Computed values

Sr3Mg2Au3Sn in Amm2, (010) surface, 13.5 Å film by HSE (remark: doubtful: it includes the strain energy of another functional's geometry) → surface energy γ 0.78 J/m^2
Na₂CrF₄ (sodium chromium fluoride) in P2₁/c, (010) facet, 14.0 Å slab by GGA-PBEsol → surface energy γ 0.39 J/m^2